CCSD(T)//ωB97X-D3(BJ) run on e + CuBr2 → Br + CuBr+ + 2e (dissociative ionization, gas phase) (remark: not checked against measurements) finished: 0 K thermochemical limit for the reaction = 11.54 eV
ωB97M-V//ωB97X-D3(BJ) run on gas-phase dissociative electron attachment e⁻ + SiH2(OSiMe3) → SiH(OSiMe3) + H⁻ (remark: not checked against measurements) finished: 0 K thermochemical limit for the reaction = 1.52 eV
ωB97M-V//ωB97X-D3(BJ) run on gas-phase dissociative electron attachment e⁻ + ZrCl4(NMe3) → ZrCl4⁻ + NMe3 (remark: not checked against measurements) finished: 0 K thermochemical limit for the reaction = -0.63 eV
CCSD(T)//ωB97X-D3(BJ) run on process SbFBr(g) + e⁻ → SbF(g) + Br⁺(g) + 2e⁻ (remark: not checked against measurements) finished: 0 K thermochemical limit for the reaction = 14.38 eV
PBE0-D3(BJ)//ωB97X-D3(BJ) run on the gas-phase dissociative ionization e⁻ + SiHF2I → SiHFI⁺ + F + 2 e⁻ (remark: not checked against measurements) finished: 0 K thermochemical limit for the reaction = 14.22 eV
B2GP-PLYP-D3(BJ)//ωB97X-D3(BJ) run on gas-phase dissociative ionization e⁻ + Ir(OMe) → Ir + OCH3⁺ (rearranged) + 2 e⁻ (remark: not checked against measurements) finished: 0 K thermochemical limit for the reaction = 10.03 eV
PBE0-D3(BJ)//ωB97X-D3(BJ) run on the gas-phase dissociative ionization e⁻ + Se(OEt)2 → Se(OEt) + OEt⁺ (rearranged) + 2 e⁻ (remark: not checked against measurements) finished: 0 K thermochemical limit for the reaction = 8.65 eV
r2SCAN-D4//ωB97X-D3(BJ) run on gas-phase reaction e + P(CF3)3 → CF3⁺ + P(CF3)2 + 2e (remark: not checked against measurements) finished: 0 K thermochemical limit for the reaction = 11.84 eV